First-principles data

At the r2SCAN level, an In atom (neighbours O at 2.07, 2.10, 2.13, 2.13 and 2.17 Å; nearest metal Ga at 3.10 Å; 5.12 Å from the defect) at an O vacancy holding one H (charge 0; as H on metal; the missing O was bonded to 1 In, 1 Ga and 2 Zn; nearest metals Ga at 1.8 Å, Zn at 1.9 Å, Zn at 2.2 Å, In at 2.4 Å and Zn at 3.4 Å) in amorphous InGaZnO4 (cooled at 270 K/ps) (remark: not checked against measurements; a learned potential made the glass; it may ionize in a larger cell; this method's Ga and In couplings were 30 to 70% too small in two measured radicals; the isotropic part lacks core polarization; this form is never the stable one in HSE06) shows an isotropic hyperfine parameter a for In-115 of 148 MHz, a ¹¹⁵In hyperfine coupling tensor principal component (smallest in magnitude) of 146 MHz, a ¹¹⁵In A-tensor principal value (middle by absolute value) of 147 MHz and a largest-magnitude eigenvalue of the In-115 hyperfine matrix of 151 MHz.
At the r2SCAN level, an In atom (neighbours O at 2.01, 2.06 and 2.08 Å; nearest metal In at 2.99 Å; 2.94 Å from the defect) with the most spin in its sphere at an O vacancy holding one H (charge 0; as H on metal; the missing O was bonded to 3 In; nearest metals In at 2.1 Å, In at 2.2 Å, In at 2.8 Å, In at 2.9 Å and In at 3.5 Å) in amorphous oxide of In and Zn in the atomic ratio 2:1 (remark: not checked against measurements; a learned potential made the glass; the structure isn't a minimum in HSE06; this method's Ga and In couplings were 30 to 70% too small in two measured radicals; the isotropic part lacks core polarization; this form is never the stable one in HSE06) shows an isotropic hyperfine parameter a for In-115 of 1831 MHz, a ¹¹⁵In hyperfine coupling tensor principal component (smallest in magnitude) of 1753 MHz, a ¹¹⁵In A-tensor principal value (middle by absolute value) of 1757 MHz and a largest-magnitude eigenvalue of the In-115 hyperfine matrix of 1983 MHz.
At the LAK on r²SCAN geometries level, an In atom (neighbours O at 2.08, 2.21, 2.23, 2.24, 2.25 and 2.25 Å; nearest metal Zn at 3.08 Å; 5.99 Å from the defect) at an O vacancy holding one H (charge 0; as H on metal; the missing O was bonded to 1 In, 1 Ga and 2 Zn; nearest metals Ga at 1.9 Å, Zn at 2.0 Å, Zn at 2.3 Å, In at 2.8 Å and Ga at 3.6 Å) in amorphous phase of In-Ga-Zn-O with 1:3:6 cation stoichiometry (remark: not checked against measurements; a learned potential made the glass; it may ionize in a larger cell; the isotropic part lacks core polarization; this form is never the stable one in HSE06) shows an isotropic hyperfine parameter a for In-115 of 41.4 MHz, a ¹¹⁵In hyperfine coupling tensor principal component (smallest in magnitude) of 41.1 MHz, a ¹¹⁵In A-tensor principal value (middle by absolute value) of 41.3 MHz and a largest-magnitude eigenvalue of the In-115 hyperfine matrix of 41.8 MHz.